Computed values

At the PBE0-D3(BJ)/SMD//B3LYP-D4 level, the aqueous oxidation of the Ge-Ge bond of GeH(SiH3)2-GeH3 (a cluster model of SiGe) by peracetic acid (3 further explicit waters, etchant at 1 mol/L, one-step oxidation) (remark: this method missed its lab check; the change with temperature is unreliable; B3LYP-D4 and ωB97M-V disagree, so the saddle may be misplaced; ωB97M-V's barriers for Ge and SiGe are far above those from measured etch rates) shows a log₁₀(k_TST/s⁻¹) per bond (80 °C, [etchant] = 1 M) of -7.8. According to LC-ωPBE-D3(BJ)/SMD//B3LYP-D4, the aqueous cleavage of the Ti-N bond of Ti(OH)3-NH2 (a cluster model of the oxidised surface of a nitride of Ti) by HCl (3 further explicit waters, etchant at 1 mol/L, its parts already together, a path on which the metal first binds the new group) (remark: this method missed its lab check; the change with temperature is unreliable; the metal has fewer neighbors than in many solids, so may react far more easily than its film; the metal may hold too few waters; ωB97M-V's barriers on metals are below measured ones) has a log10 of the Eyring rate constant per bond (s⁻¹) at 80 °C and 1 M preassociated etchant of 6.1. At the ωB97M-V/C-PCM//B3LYP-D4 level, the H₂SO₅-induced oxidation in water of the Si–Ge linkage in a SiH(OH)₂–GeH₃ cluster representing SiGe (3 extra explicit H2O, preassociated etchant at 1 mol/L, multistep oxidation) (remark: this method missed its lab check; the change with temperature is unreliable; ωB97M-V's barriers for Ge and SiGe are far above those from measured etch rates) shows a log10 of the Eyring rate constant per bond (s⁻¹) at 80 °C and 1 M preassociated etchant of -1.2 and a log10 of the Eyring rate constant per bond (s⁻¹) at 130 °C and 1 M preassociated etchant of -0.6. According to r2SCAN-D4/SMD//B3LYP-D4, the cleavage of the W–O bond by HF in water for the WO₂(OH)-OWO₂OH cluster model of WO₃ (2 additional explicit waters, etchant concentration 1 mol/L, via initial coordination of the entering group to the metal) (remark: this method missed its lab check; the change with temperature is unreliable; a lower path may exist; rough, as its top isn't a saddle; the metal has fewer neighbors than in many solids, so may react far more easily than its film; the metal may hold too few waters; ωB97M-V's barriers on metals are below measured ones; forms with a further bridge, which can be much lower, were left out) has a log₁₀(k_TST/s⁻¹) per bond (80 °C, [etchant] = 1 M) of 5.7. At the ωB97M-V/C-PCM//B3LYP-D4 level, the splitting of the Si–N linkage of Si(NHSiH₃)F₂-NHSiH₃ (a molecular model of silicon nitride) by a pair of HF molecules in aqueous media (associative reaction path, 1 M etchant as a preformed complex, 3 added explicit waters) (remark: this method missed its lab check; the change with temperature is unreliable; ωB97M-V's Si-N barriers are far below those from measured etch rates) shows a log10 of the Eyring rate constant per bond (s⁻¹) at 80 °C and 1 M preassociated etchant of 2.8. At the ωB97M-V/C-PCM//B3LYP-D4 level, the aqueous cleavage of the Ge-Ge bond of GeH2(GeH3)-GeH3 (a cluster model of germanium) by HF (2 further explicit waters, etchant at 1 mol/L, direct path with no adduct) (remark: this method missed its lab check; the change with temperature is unreliable; ωB97M-V's barriers for Ge and SiGe are far above those from measured etch rates) shows a log₁₀(k_TST/s⁻¹) per bond (80 °C, [etchant] = 1 M) of -18.0. According to ωB97M-V/C-PCM//B3LYP-D4, Sn–O bond cleavage by HF in the tin silicate cluster model SnF₃-OSi(OH)₃ in aqueous solution (3 additional explicit waters, etchant concentration 1 mol/L, via initial coordination of the entering group to the metal) (remark: this method missed its lab check; the change with temperature is unreliable; the metal has fewer neighbors than in many solids, so may react far more easily than its film; the metal may hold too few waters; ωB97M-V's barriers on metals are below measured ones; forms with a further bridge, which can be much lower, were left out) has a log₁₀(k_TST/s⁻¹) per bond (80 °C, [etchant] = 1 M) of 6.0. At the ωB97M-V/C-PCM//B3LYP-D4 level, the aqueous cleavage of the Si-N bond of Si(NH2)2F-NHSiH3 (a cluster model of silicon nitride) by OH⁻ (6 further explicit waters, etchant at 1 mol/L, associative path) (remark: this method missed its lab check; the change with temperature is unreliable; ωB97M-V's Si-N barriers are far below those from measured etch rates) shows a log₁₀(k_TST/s⁻¹) per bond (80 °C, [etchant] = 1 M) of 4.3. According to r2SCAN-D4/SMD//B3LYP-D4, the bond-cleaving attack of F⁻ in water on the Mo–N bond of MoO₂(OH)-NHMoO₂OH (a model cluster for an oxidized Mo nitride surface) (3 additional explicit waters, etchant concentration 1 mol/L, via initial coordination of the entering group to the metal) (remark: this method missed its lab check; the change with temperature is unreliable; the metal has fewer neighbors than in many solids, so may react far more easily than its film; the metal may hold too few waters; ωB97M-V's barriers on metals are below measured ones; forms with a further bridge, which can be much lower, were left out) has a log₁₀(k_TST/s⁻¹) per bond (80 °C, [etchant] = 1 M) of 10.4. At the PBE0-D3(BJ)/SMD//B3LYP-D4 level, the aqueous cleavage of the Si-O bond of Si(OH)3-OSiH3 (a cluster model of SiO2) by acid hydrolysis with H3O⁺ (6 further explicit waters, etchant at 1 mol/L, associative path) (remark: this method missed its lab check; the change with temperature is unreliable; probably too high, as the hydronium must stay beside the bond) shows a log₁₀(k_TST/s⁻¹) per bond (80 °C, [etchant] = 1 M) of 0.4 and a log₁₀(k_TST/s⁻¹) per bond (160 °C, [etchant] = 1 M) of 0.9. At the ωB97M-V/C-PCM//B3LYP-D4 level, Si-C bond cleavage of the SiF₃-CH₂NH₂ cluster by the HF₂⁻ anion in aqueous solution (pristine or plasma-exposed low-k film model) (3 additional explicit H₂O, etchant at 1 mol L⁻¹, associative reaction path) (remark: this method missed its lab check; the change with temperature is unreliable) shows a log₁₀(k_TST/s⁻¹) per bond (80 °C, [etchant] = 1 M) of -5.2. According to PBE0-D3(BJ)/SMD//B3LYP-D4, the Si-H bond cleavage of cluster SiH(GeH₃)₂-H (SiGe model) by F⁻(aq) with NH₄⁺(aq) (associative reaction path, 1 M etchant as a preformed complex, 3 added explicit waters) (remark: this method missed its lab check; the change with temperature is unreliable) has a log10 of the Eyring rate constant per bond (s⁻¹) at 80 °C and 1 M preassociated etchant of -2.3. According to r2SCAN-D4/SMD//B3LYP-D4, the aqueous cleavage of the Si-N bond of Si(OPO(OH)2)(OH)2-NHSiH3 (a cluster model of nitride in phosphoric acid) by two HF (associative reaction path, 1 M etchant as a preformed complex, 3 added explicit waters) (remark: this method missed its lab check; the change with temperature is unreliable; ωB97M-V's Si-N barriers are far below those from measured etch rates) has a log10 of the Eyring rate constant per bond (s⁻¹) at 80 °C and 1 M preassociated etchant of 7.5. At the ωB97M-V/C-PCM//B3LYP-D4 level, the Ge-Ge bond-breaking attack of HF₂⁻(aq) on the Ge(OH)₃-GeH₃ cluster model of germanium (3 additional explicit H₂O, etchant at 1 mol L⁻¹, associative reaction path) (remark: this method missed its lab check; ωB97M-V's barriers for Ge and SiGe are far above those from measured etch rates) shows a log₁₀(k_TST/s⁻¹) per bond (25 °C, [etchant] = 1 M) of -8.7. According to r2SCAN-D4/SMD//B3LYP-D4, the cleavage of the Si–H bond in the silicon cluster model Si(SiH₃)₃–H by HF in aqueous solution (4 additional explicit H₂O, etchant at 1 mol L⁻¹, associative reaction path) (remark: this method missed its lab check; the change with temperature is unreliable) has a log₁₀(k_TST/s⁻¹) per bond (80 °C, [etchant] = 1 M) of -1.3. At the PBE0-D3(BJ)/SMD//B3LYP-D4 level, the Si-O bond-cleavage reaction of Si(C(CH₃)₃)(OH)₂-OSiH₃ with H₃PO₄ in aqueous medium (cluster model of low-k film or silane monolayer) (3 additional explicit H₂O, etchant at 1 mol L⁻¹, associative reaction path) (remark: this method missed its lab check; the change with temperature is unreliable) shows a log₁₀(k_TST/s⁻¹) per bond (80 °C, [etchant] = 1 M) of -3.4 and a log₁₀(k_TST/s⁻¹) per bond (160 °C, [etchant] = 1 M) of -2.5. According to PBE0-D3(BJ)/SMD//B3LYP-D4, the aqueous cleavage of the In-O bond of In(OH)2(H2O)-OGa(OH)2(H2O) (a cluster model of an oxide of In, Ga, Zn or Sn, such as IGZO or ITO) by H2O2 (keeping its O-O bond) (3 additional explicit waters, etchant concentration 1 mol/L, via initial coordination of the entering group to the metal) (remark: this method missed its lab check; the metal has fewer neighbors than in many solids, so may react far more easily than its film; the metal may hold too few waters; ωB97M-V's barriers on metals are below measured ones; forms with a further bridge, which can be much lower, were left out) has a log₁₀(k_TST/s⁻¹) per bond (25 °C, [etchant] = 1 M) of 5.1. According to PBE0-D3(BJ)/SMD//B3LYP-D4, silicon–chlorine bond cleavage by HF in aqueous media on a halogen-etched silicon surface modeled as a Si(SiH₃)₃–Cl cluster (2 additional explicit H₂O, etchant at 1 mol L⁻¹, associative reaction path) (remark: this method missed its lab check; the change with temperature is unreliable) has a log₁₀(k_TST/s⁻¹) per bond (80 °C, [etchant] = 1 M) of 1.2. According to LC-ωPBE-D3(BJ)/SMD//B3LYP-D4, water attack on Si(OH)₃-OH with Si–O bond rupture under aqueous conditions (associative pathway in pure water, 6 extra explicit H2O) (remark: this method missed its lab check; the change with temperature is unreliable) has a log10 of the Eyring rate constant per bond (s⁻¹) in pure water at 80 °C of 0.1 and a log10 of the Eyring rate constant per bond (s⁻¹) in pure water at 160 °C of 0.5. At the r2SCAN-D4/SMD//B3LYP-D4 level, the aqueous cleavage of the Sc-O bond of ScF2(H2O)-OSc(OH)2(H2O) (a cluster model of Sc2O3) by acid hydrolysis with H3O⁺ (3 further explicit waters, etchant at 1 mol/L, hydrolysis) (remark: this method missed its lab check; the change with temperature is unreliable; the metal has fewer neighbors than in many solids, so may react far more easily than its film; the metal may hold too few waters; ωB97M-V's barriers on metals are below measured ones; forms with a further bridge, which can be much lower, were left out) shows a log₁₀(k_TST/s⁻¹) per bond (80 °C, [etchant] = 1 M) of 6.5 and a log₁₀(k_TST/s⁻¹) per bond (160 °C, [etchant] = 1 M) of 7.6. At the r2SCAN-D4/SMD//B3LYP-D4 level, the Br₂-induced oxidation in water of the In–P linkage in an InCl₂(H₂O)–PH₂ cluster representing InP (explicit solvation by 3 extra waters, 1 molar etchant, oxidation in more than one elementary step) (remark: this method missed its lab check; the change with temperature is unreliable; rough, as its top isn't a saddle; the metal has fewer neighbors than in many solids, so may react far more easily than its film; the metal may hold too few waters; ωB97M-V's barriers on metals are below measured ones) shows a log₁₀(k_TST/s⁻¹) per bond (80 °C, [etchant] = 1 M) of 8.4. According to ωB97M-V/C-PCM//B3LYP-D4, H₃O⁺-assisted hydrolysis of the Mo–N bond of MoO₂(OH)-NHMoO₂OH (a model cluster for the oxidized molybdenum nitride surface) in water (reactants plus 3 explicit H2O, etchant conc. 1 M, hydrolysis route) (remark: this method missed its lab check; the change with temperature is unreliable; the metal has fewer neighbors than in many solids, so may react far more easily than its film; the metal may hold too few waters; ωB97M-V's barriers on metals are below measured ones; forms with a further bridge, which can be much lower, were left out) has a log₁₀(k_TST/s⁻¹) per bond (80 °C, [etchant] = 1 M) of 7.1 and a log₁₀(k_TST/s⁻¹) per bond (160 °C, [etchant] = 1 M) of 8.0. According to ωB97M-V/C-PCM//B3LYP-D4, the aqueous cleavage of the Si-N bond of Si(SiH3)3-NHSiH3 (a cluster model of silicon-rich nitride) by acid hydrolysis with H3O⁺ (3 additional explicit H₂O, etchant at 1 mol L⁻¹, associative reaction path) (remark: this method missed its lab check; the change with temperature is unreliable; rough, as its top isn't a saddle; ωB97M-V's Si-N barriers are far below those from measured etch rates) has a log₁₀(k_TST/s⁻¹) per bond (80 °C, [etchant] = 1 M) of 5.2 and a log₁₀(k_TST/s⁻¹) per bond (160 °C, [etchant] = 1 M) of 5.2. According to PBE0-D3(BJ)/SMD//B3LYP-D4, Si(OH)F₂–CH₃ + HF·H₃O⁺ (aqueous Si–C cleavage, low-k OSG cluster model) (associative reaction path, 1 M etchant as a preformed complex, 3 added explicit waters) (remark: this method missed its lab check; the change with temperature is unreliable) has a log10 of the Eyring rate constant per bond (s⁻¹) at 80 °C and 1 M preassociated etchant of -10.8.